I$\bar{4}$2m Cu$_{2}$ZnSiTe$_{4}$(001) with a Cmcm Zr$_{3}$AlN(001) overlayer by r2SCAN+rVV10 (remark: this method failed a lab check: work of separation) → work of separation per unit area 1.95 J/m2
P2$_{1}$/c La$_{2}$Si$_{2}$O$_{7}$(011) with a Fd$\bar{3}$m Ge(110) overlayer by r2SCAN+rVV10 → work of separation per unit area 0.669 J/m2, closest atomic contact across the interface 1.90 Å, interfacial dipole 2.62 eV